Computed values

With a mean-field microkinetic model on r2SCAN+rVV10//rev-vdW-DF2 (worse than guessing on published processes), we obtain for thermal ALD of MoSi2 on Si-terminated tetragonal MoSi2(112) from Mo(CO)6, then SiH3CH3 (doses: 10 Pa for 2 s then 100 Pa for 10 s, with 5 s purges) (remark: this model missed its lab check; the model has no sink for the precursor's carbon, so any that stays limits growth; saturation is unsure, as dense layers rebuild the surface; no growth of MoSi2; that may be false, as this functional puts deposition too far uphill) a net Mo deposition per ALD cycle at 100 °C of 0.00 atoms/nm² and a net Si deposition per ALD cycle at 100 °C of 0.00 atoms/nm².